DFT results

BaAuBiSe3 (space group P2_1/m) was studied in r2SCAN50, where its calculated band-gap energy equals 3.5 eV.
Rh2Pt4In7Sn (space group Pm) was studied in LDA (remark: doubtful: it includes the strain energy of another functional's geometry), where its formation energy equals -0.3 eV atom⁻¹.
Within HSE, Sc2O3 (scandium oxide) (space group R-3c) is found to have a density of 3.938 g/cm^3, a ⟨dNN⟩ of 2.064 angstrom, a unit-cell parameter a of 5.325 angstrom, a cell parameter along the c axis of 14.21 angstrom and a closest interatomic contact involving scandium of 2.064 angstrom. Experiment gives Sc2O3 (Ia-3) a density of 3.864 g/cm³ (powder, given as specific gravity).
Within r²SCAN, Ag (space group R-3m) is found to have a calculated band-gap energy of 0.0 eV. When Ag (phase not stated) is measured, the band gap is 0 eV (a metal, no gap).
AgNi3Cu3Al (space group R3m) was studied in r²SCAN, where its atomic volume equals 12 Å³/atom.
K2LiAgPbO4 (space group Cm) (on the lattice of K2NaLiPbO4) was studied in r²SCAN (remark: doubtful), where its mh* (harmonic average over directions) equals 5.316 m0.
Hf2ZrSnS8 (space group P1) (pressure: 1 GPa) was studied in r2SCANh, where its calculated lowest direct band-gap energy E_dir equals 1.626 eV.
HfTe3Se (space group Ama2) was studied in GGA-PBEsol, where its compression modulus equals 30 GPa.
InBN2 (space group R3m) was studied in QSGW, where its calculated lowest direct band-gap energy E_dir equals 2.482 eV.
Within r²SCAN, MgCd2Hg2S5 (space group R3m) is found to have a formation energy of -0.7 eV atom⁻¹.
Within HSE03, Fe3SiTe2 (space group P6_3/mmc) is found to have a largest single-site spin moment (m_max) of 3.093 μ_B.
CaH2 (calcium hydride) (space group Fm-3m) was studied in r²SCAN, where its strong-absorption onset (α = 10 μm⁻¹) equals 3.871 eV, its R at 589 nm equals 11.29 %, its refractive index at a wavelength of 589 nm equals 2.012, its extinction coefficient at 589 nm equals 0.000, its refractive index at a wavelength of 193 nm equals 1.590 and its extinction coefficient at 193 nm equals 0.695.